Compound, Space group, System, Functional, Remark, Result, lab value
WVSi4, P4/nmm, -, PET-OMat-S (machine-learned potential), -, lowest optical phonon at the zone centre (negative if imaginary) 97.04 cm⁻¹, -
3R-tantalum disulphide, -, -, optB88-vdW, -, lowest optical phonon at the zone centre (negative if imaginary) 221.9 cm⁻¹, -
Be2Mg2Se3Te, R3m, -2% uniaxial strain along [1-100], DFT-LDA, -, "energy relative to the unstrained cell 1.947 meV/atom; uniaxial stress, positive in tension -1.389 GPa", -
tau-MnAl, P4/mmm, -0.5% uniaxial strain along [100], r2SCAN+rVV10, -, "density of states within about 0.2 eV of the Fermi level 0.502 states/eV per atom; mean Fermi velocity 5.478 10⁵ m/s; spin polarisation near the Fermi level -44.26 %; largest spin moment on one atom 2.861 μB; energy relative to the unstrained cell 0.233 meV/atom; uniaxial stress, positive in tension -1.184 GPa", "unstrained MnAl (τ, P4/mmm): ordered moment 1.94 μB (for Mn)"
TiIrPt2, P4/mmm, -, r2SCAN meta-GGA, -, resistivity at 300 K 20 μΩ cm, -
TlGaF4, P4/mmm, on the lattice of CsGaF4, HSE06 hybrid DFT, doubtful: two programs disagree under PBEsol, theoretical smallest direct gap 5.869 eV, -
Rh10SnPb, C2/m, -2% uniaxial strain along [100], HSE06 hybrid DFT, -, "density of states within about 0.4 eV of the Fermi level 0.766 states/eV per atom; energy relative to the unstrained cell 3.560 meV/atom; uniaxial stress, positive in tension -3.898 GPa", -
NbVO5, Ama2, -, r2SCAN meta-GGA, -, energy of mixing from V2O5 and Nb2O5 in the Cc structure -31.37 meV/atom, -
Ga3BP3Sb, Amm2, -, PET-MAD-S 1.6 (machine-learned potential), -, elastic Debye temperature 428.4 K, -
PdCo8, I4/mmm, -, DFT (PBEsol), -, lowest optical phonon at the zone centre (negative if imaginary) 140.5 cm⁻¹, -
YIn4N5, I-4m2, -, PET-MAD-S 1.6 (machine-learned potential), -, shear modulus (Hill average) 46.44 GPa; Young's modulus (Hill average) 124.5 GPa; elastic constant C11 220.4 GPa; elastic constant C12 60.69 GPa; elastic constant C13 112.5 GPa; elastic constant C33 159.5 GPa, -
TiNb2Mn3, P4/mmm, -0.5% uniaxial strain along [100], SevenNet-l3i5 (machine-learned potential), -, lowest optical phonon at the zone centre (negative if imaginary) 80.50 cm⁻¹, -
Pb2InO3F, P4/nmm, -, r2SCAN+rVV10, doubtful: it includes the strain energy of another functional's geometry, formation energy -1.7 eV/atom, -
RbRaF6, Pm-3, -2% uniaxial strain along [001], r2SCAN meta-GGA, -, lowest optical phonon at the zone centre (negative if imaginary) 70.56 cm⁻¹, -
Pb2FeNbO6, P4/mmm, -, PBEsol+U, -, volume 13 Å³/atom, -
PdCoSi2, P21, -, r2SCAN meta-GGA, -, density 7.511 g/cm³; mean distance to the nearest neighbour 2.380 Å; lattice constant a 4.599 Å; lattice constant b 4.619 Å; lattice constant c 4.613 Å; β of the conventional cell 91.97 °, -